Simulation summary

formula; space group; method; result
ordered In₀.₅Ga₀.₅P₀.₂₅Sb₀.₇₅; P3m1; PET-MAD-S 1.6 (machine-learned potential); "second-order elastic constant C44 21.03 GPa; Poisson's ratio from the Hill-averaged bulk and shear moduli 0.285; empirically predicted hardness H_V 3.667 GPa; longitudinal sound speed in the polycrystalline material 3.890 km/s; S-wave velocity of the polycrystalline material 2.132 km/s; Debye temperature from elastic wave velocities 228.4 K"
Li7O2Cl3; I4/mmm; MACE-MPA-0 (machine-learned potential); "second-order elastic constant C44 26.12 GPa; Poisson's ratio from the Hill-averaged bulk and shear moduli 0.252; longitudinal sound speed in the polycrystalline material 6.717 km/s; S-wave velocity of the polycrystalline material 3.870 km/s; Debye temperature from elastic wave velocities 542.7 K"
copper zirconium telluride Cu₄ZrTe₄; I4̄2m; PET-OMAD-S (machine-learned potential); "second-order elastic constant C44 28.49 GPa; Poisson's ratio from the Hill-averaged bulk and shear moduli 0.303; longitudinal sound speed in the polycrystalline material 3.781 km/s; S-wave velocity of the polycrystalline material 2.009 km/s; Debye temperature from elastic wave velocities 231.3 K"
PbCd₅Te₅S; R3; PET-OMAD-S (machine-learned potential); "second-order elastic constant C44 10.05 GPa; Γ-point frequency of the computational cell's topmost phonon branch 260.0 cm⁻¹; formation energy referenced to the R3 phases of PbCd₅S₆ and PbCd₅Te₆ 16.14 meV per atom; Poisson's ratio from the Hill-averaged bulk and shear moduli 0.389; longitudinal sound speed in the polycrystalline material 2.841 km/s; S-wave velocity of the polycrystalline material 1.213 km/s"
niobium palladium silicide NbPdSi; P6₃/mmc; SevenNet-0 (machine-learned potential); "second-order elastic constant C44 57.74 GPa; Poisson's ratio from the Hill-averaged bulk and shear moduli 0.371; longitudinal sound speed in the polycrystalline material 5.718 km/s; S-wave velocity of the polycrystalline material 2.589 km/s; Debye temperature from elastic wave velocities 350.3 K"
silver copper aluminum selenide AgCuAl₂Se₄; I4̄; PET-MAD-S 1.6+D3(BJ) (machine-learned potential); "second-order elastic constant C44 28.67 GPa; Poisson's ratio from the Hill-averaged bulk and shear moduli 0.348; longitudinal sound speed in the polycrystalline material 4.325 km/s; S-wave velocity of the polycrystalline material 2.088 km/s; Debye temperature from elastic wave velocities 246.9 K"
ordered Hg₀.₂₅Zn₀.₇₅Se₀.₇₅Te₀.₂₅; P3m1; PET-OMat-S (machine-learned potential); "second-order elastic constant C44 17.69 GPa; Poisson's ratio from the Hill-averaged bulk and shear moduli 0.319; longitudinal sound speed in the polycrystalline material 3.489 km/s; S-wave velocity of the polycrystalline material 1.798 km/s; Debye temperature from elastic wave velocities 200.6 K"
Sc₄InSiC₂; P6̄m2; SevenNet-l3i5 (machine-learned potential); "second-order elastic constant C44 57.91 GPa; Poisson's ratio from the Hill-averaged bulk and shear moduli 0.261; longitudinal sound speed in the polycrystalline material 6.402 km/s; S-wave velocity of the polycrystalline material 3.640 km/s; Debye temperature from elastic wave velocities 465.1 K"
In4GaAlAs6; P3m1; PET-OMAD-S+D3(BJ) (machine-learned potential); "second-order elastic constant C44 23.13 GPa; Poisson's ratio from the Hill-averaged bulk and shear moduli 0.311; empirically predicted hardness H_V 4.101 GPa; longitudinal sound speed in the polycrystalline material 4.269 km/s; S-wave velocity of the polycrystalline material 2.235 km/s; Debye temperature from elastic wave velocities 252.6 K"
RuCoNiAl₃ intermetallic; P4mm; MACE-MPA-0 (machine-learned potential); "second-order elastic constant C44 111.5 GPa; Poisson's ratio from the Hill-averaged bulk and shear moduli 0.263; longitudinal sound speed in the polycrystalline material 6.850 km/s; S-wave velocity of the polycrystalline material 3.886 km/s; Debye temperature from elastic wave velocities 554.8 K"
Ga3Al3P2Sb4; P3m1; PET-MAD-S 1.6 (machine-learned potential); "second-order elastic constant C44 26.79 GPa; Poisson's ratio from the Hill-averaged bulk and shear moduli 0.261; empirically predicted hardness H_V 4.785 GPa; longitudinal sound speed in the polycrystalline material 4.712 km/s; S-wave velocity of the polycrystalline material 2.678 km/s; Debye temperature from elastic wave velocities 298.1 K"
MgZr₄Ag intermetallic; P4/mmm; SevenNet-l3i5 (machine-learned potential); "second-order elastic constant C44 45.80 GPa; Poisson's ratio from the Hill-averaged bulk and shear moduli 0.363; longitudinal sound speed in the polycrystalline material 4.158 km/s; S-wave velocity of the polycrystalline material 1.929 km/s; Debye temperature from elastic wave velocities 230.1 K"